With r2SCAN+rVV10, we obtain for Cu3 K2 Rb1 Sb2 (R$\bar{3}$m) a Bader partial charge averaged over Rb sites of 0.75 e, a Bader partial charge averaged over K sites of 0.75 e, a Bader partial charge averaged over Cu sites of -0.15 e and a Bader partial charge averaged over Sb sites of -0.89 e.
Calculations on Hf$_6$Sn$_2$Si (#189) with DFT-r2SCAN yield a Bader partial charge averaged over Hf sites of 0.98 e, a Bader partial charge averaged over Sn sites of -1.79 e and a Bader partial charge averaged over Si sites of -2.30 e.
Calculations on LiV2Se4 (C2/m) with DFT-r2SCAN yield a Bader partial charge averaged over Li sites of 0.90 e, a Bader partial charge averaged over V sites of 1.40 e and a Bader partial charge averaged over Se sites of -0.93 e.
Calculations on Mg$_4$ZnIn$_7$ (#164) with DFT-r2SCAN yield a Bader partial charge averaged over Mg sites of 1.39 e, a Bader partial charge averaged over Zn sites of -0.05 e and a Bader partial charge averaged over In sites of -0.79 e.
With r2SCAN+rVV10, we obtain for Ba(O2)5 (P4/mmm) a Bader partial charge averaged over Ba sites of 1.72 e and a Bader partial charge averaged over O sites of -0.17 e.
Calculations on Sr$_3$Pt$_4$Ga$_4$ (#71) with DFT-r2SCAN yield a Bader partial charge averaged over Sr sites of 1.42 e, a Bader partial charge averaged over Pt sites of -1.38 e and a Bader partial charge averaged over Ga sites of 0.32 e.
With DFT-r2SCAN, we obtain for AuHf4S8 (F-43m) a Bader partial charge averaged over Au sites of 0.28 e, a Bader partial charge averaged over Hf sites of 2.19 e and a Bader partial charge averaged over S sites of -1.13 e.
With DFT-r2SCAN, we obtain for Li$_2$HfZrO$_2$N$_2$ (#123) a Bader partial charge averaged over Li sites of 0.89 e, a Bader partial charge averaged over Hf sites of 2.47 e, a Bader partial charge averaged over Zr sites of 2.43 e, a Bader partial charge averaged over O sites of -1.47 e and a Bader partial charge averaged over N sites of -1.88 e.